{"formula": "Ta4Mo8Ga3AlB16", "sg": "Pmmm", "xc": "DFT-r2SCAN", "bulk elastic modulus [GPa]": 271}
{"formula": "strontium peroxide", "sg": "I4/m, no. 87", "xc": "DD-RSH-CAM with spin-orbit coupling", "computed E_gap [eV]": 7.69}
{"formula": "RuZnY2O6", "sg": "P21/c, no. 14", "xc": "DFT-r2SCAN", "remark": "the magnetic order is undecided", "maximum magnetic moment on an individual atom [Bohr magnetons]": 1.10, "spontaneous magnetization [T]": 0.00, "energy advantage of parallel spin alignment over the best alternative arrangement [meV per magnetic atom]": -1}
{"formula": "V2MgS3", "sg": "R-3c, no. 167", "xc": "DFT-r2SCAN", "computed E_gap [eV]": 1.71}
{"formula": "AlPSe2S2", "sg": "P222, no. 16", "xc": "DFT-HSE06", "computed direct band gap [eV]": 2.83}
{"formula": "GaLiNaGe", "sg": "P-3m1, no. 164", "xc": "DFT-r2SCAN", "crystal density [g/cm3]": 3.73, "signed distance to the hull of all other phases (positive above) [meV/atom]": 22, "atomization energy per atom [eV per atom]": 2.62, "DOS at EF [per eV per atom]": 0.06}
{"formula": "CrSc2ZnO6", "sg": "Ibca, no. 73", "xc": "r2SCAN+U", "remark": "the magnetic order is undecided", "total magnetic moment per atom [μ_B/atom]": 0.20}
{"formula": "Nb2LaO6(2 0 1) slab", "sg": "Pnma, no. 62", "xc": "DFT-r2SCAN", "work function Φ [eV]": 2.79}